Simulation summary

MgMo2O4 (Fd-3m), temperature: 300, mass of: Mg, mass: 240.0
functional: Boltzmann equation in r²SCAN+U, with Mg's mass set to 240
average phonon linewidth-to-frequency ratio at room temperature from the r2SCAN+U Boltzmann transport equation with the mass of one element modified: 0.72 %
fraction of κ$_{L}$ due to wave-like tunneling at room temperature from the r2SCAN+U Boltzmann transport equation with one element's atomic mass altered: 2.07 %
4ph share of the total scattering rate of heat-carrying phonons at room temperature (r2SCAN+U phonon BTE, mass substitution on one element): 12.5 %
mean free path above which phonons carry half of the heat at room temperature (Boltzmann transport equation, r²SCAN+U, altered mass for one element): 127.4 nm

YMg$_{2}$In$_{3}$ (Cmmm)
functional: r2SCAN
r2SCAN electron-phonon resistivity at room temperature in the lowest-resistivity direction, including any SOC correction: 11.48 uOhm cm

ThIr$_{2}$Si$_{2}$ (P4/nmm), (103) face
functional: r2SCAN
electron work function: 4.12 eV

sodium tellurite (Na$_{2}$TeO$_{3}$) (P-3)
functional: Meep, on r²SCAN with the gap of HSE06
efficiency η of a metalens zone (λ = 532 nm): 17.5 %

Si$_{2}$Se (P2$_{1}$2$_{1}$2)
functional: HSE06+D3
formation enthalpy: -0.10 eV/atom

SrNi$_{2}$F$_{6}$ (P-31m)
functional: r²SCAN+U
thermal-conductivity-weighted median phonon mean free path Λ$_{50}$ at room temperature (Boltzmann transport, r2SCAN with Hubbard U): 20.9 nm
4-phonon to total scattering rate ratio τ$_{4ph}$⁻¹/τ$_{tot}$⁻¹ for heat-carrying modes (phonon BTE, r2SCAN+U, 300 K): 9.5 %

MnAl$_{3}$ (I4/mmm)
functional: r2SCAN
crystallographic density D$_{x}$: 3.92 g/cm3
decomposition energy (negative if stable): 4 meV per atom
crystal binding energy relative to isolated atoms: 3.72 eV/atom
density of states at the Fermi energy: 0.40 per eV per atom
expt.: MnAl3 (phase not stated): density 3.896 g/cm³ (X-ray)

Y2PbTe (P4/mmm)
functional: r²SCAN+rVV10
formation enthalpy: -1.21 eV/atom

chalcopyrite AgGaS2 (I-42d)
functional: self-consistent phonons (a learned potential corrected by r²SCAN, on DFT's structure as the potential relaxed it when warm)
temperature above which the structure is dynamically stable by SCPH with a machine-learning potential corrected to r2SCAN: 0.0 K
anharmonicity measure σ^A at room temperature without zero-point motion (SCPH, r2SCAN-corrected potential): 0.26
static ω of the softest cell-doubling phonon (T = 300 K, SCPH, r²SCAN-corrected ML potential): 34 cm-1
lowest static optical phonon frequency at Γ (SCPH, r²SCAN-corrected potential, 300 K): 33 cm-1
SCPH static frequency of the lowest Γ-point optical mode (if polar) at room temperature with an r2SCAN-corrected MLIP: 33 cm-1
lowest static phonon frequency in the supercell at room temperature (SCPH, r2SCAN-corrected potential): 27 cm-1

ScHfSi2 (Amm2)
functional: r2SCAN
principal plasma energy ratio ħω_p,mid/ħω_p,max: 0.63
solar absorption efficiency of a flat surface: 49 %
visible light transmission (VLT) at 10 nm film thickness: 28 %
localised surface plasmon Q factor (−ε$_{1}$/ε$_{2}$) for 633 nm light: 0.00
reflectivity R(λ = 633 nm): 46 %
reflectance difference between polarizations at 633 nm: 10 points

sodium orthosilicate (Na$_{4}$SiO$_{4}$) (P-1)
functional: HSE06
theoretical band gap: 4.98 eV

Y$_{3}$As$_{2}$Te (C2/m)
functional: r2SCAN
ρ$_{ph}$(300 K) along the best-conducting direction (r2SCAN): 20.50 uOhm cm
ρ$_{max}$/ρ$_{min}$ over crystal directions in r2SCAN: 1.10
phonon contribution to the resistivity at 77 K (Ziman formula, r2SCAN meta-GGA): 3.32 uOhm cm
phonon-limited temperature coefficient of resistivity α (r2SCAN, 300 K): 0.360 % per K
τ$_{Drude}$ (300 K, r2SCAN): 15.3 fs
r2SCAN plasma frequency: 3.87 eV

lanthanum gallium garnet (La$_{3}$Ga$_{5}$O$_{12}$) (Ia-3d)
functional: r²SCANh
theoretical band gap: 4.58 eV

YbHg2 (P6/mmm)
functional: r2SCAN
K$_{0}$: 54 GPa

GaAl$_{4}$Sb$_{5}$ (Imm2)
functional: HSEsol
static relative permittivity: 11.8

ZnInGaO4 (R3m)
functional: r2SCAN
rigidity modulus: 64 GPa
E: 171 GPa

Sc$_{4}$AsS$_{3}$ (I4/mmm)
functional: isotropic Eliashberg theory in r²SCAN
T$_{c}$ from the isotropic Eliashberg equations using r2SCAN with any SOC correction applied: 1.6 K

Ta2Ni3Se8 (Pbam)
functional: r2SCAN
cell volume per atom: 21.6 Å^3/atom

Nd$_{2}$MnPdO$_{6}$ (P2$_{1}$/c), temperature: 300
functional: Boltzmann equation in r²SCAN+U
remark: without scattering by spins
average lattice thermal conductivity at room temperature from the Boltzmann transport equation with r2SCAN+U: 4.80 W m-1 K-1
minimum over directions of the lattice thermal conductivity κ$_{l}$ at room temperature from Boltzmann transport using r2SCAN with a Hubbard U correction: 4.54 W m-1 K-1
κ$_{lat}$ anisotropy ratio (max/min) at room temperature from BTE calculations using r2SCAN with a Hubbard U correction: 1.13

Sr3P2 (I-42d)
functional: r²SCAN+rVV10
κ$_{L}$ along the highest-κ direction at room temperature (r2SCAN, BTE): 1.39 W m-1 K-1

Ba$_{2}$Ni(OH)$_{6}$ (P2$_{1}$/c)
functional: r²SCAN+U
formation enthalpy: -1.74 eV/atom

CuBe$_{2}$GaTe$_{4}$ (I-4), temperature: 300, bands: hse06, carriers: holes, doping: 19
functional: phonons at Γ and the response to a field (r²SCAN+rVV10)
static dielectric constant ε$_{s}$ (AMSET input): 10.3
effective polar optical phonon energy ħω_po: 31 meV

Ag3BiTe4 (C2/m)
functional: r²SCAN+rVV10
crystallographic density D$_{x}$: 7.96 g/cm3
decomposition energy (negative if stable): 42 meV per atom
crystal binding energy relative to isolated atoms: 2.85 eV/atom
density of states at the Fermi energy: 0.38 per eV per atom

La5Ru2 (C2/c)
functional: r2SCAN
rigidity modulus: 14 GPa
E: 38 GPa

LaPr$_{3}$Al$_{4}$O$_{12}$ (R32), (01-18) face
functional: r2SCAN
remark: 4f levels left out
ionization energy: 6.55 eV

La4O4Se3 (Amm2)
functional: r²SCAN+rVV10
rigidity modulus: 30 GPa
E: 81 GPa

TiVFe$_{6}$ (P4/mmm)
functional: r2SCAN
crystallographic density D$_{x}$: 7.35 g/cm3
decomposition energy (negative if stable): 28 meV per atom
crystal binding energy relative to isolated atoms: 4.79 eV/atom
density of states at the Fermi energy: 0.45 per eV per atom

L12 YPt$_{3}$ (Pm-3m)
functional: PBEsol
K$_{0}$: 196 GPa

Zn$_{5}$Se$_{4}$S (Imm2)
functional: r²SCAN+rVV10
K$_{0}$: 70 GPa

GeMoO$_{4}$ (C2/m)
functional: HSE06
cell volume per atom: 10.1 Å^3/atom

TlGaTe2 (I4/mcm)
functional: r2SCAN
formation enthalpy: -0.46 eV/atom

MnV$_{2}$O$_{5}$ (Cmcm), temperature: 300
functional: HSE06
remark: without scattering by spins
κ$_{L}$ along the highest-κ$_{L}$ direction (BTE, HSE06, 300 K): 5.98 W m-1 K-1
mean phonon thermal conductivity κ$_{ph}$ at room temperature for isotopically pure material (Boltzmann transport, HSE06): 4.88 W m-1 K-1
κ$_{L}$ along a at room temperature (HSE06, BTE): 5.98 W m-1 K-1
κ$_{L}$ along b at room temperature (BTE, HSE06): 3.45 W m-1 K-1
κ$_{L}$ along c at room temperature (HSE06, phonon BTE): 5.19 W m-1 K-1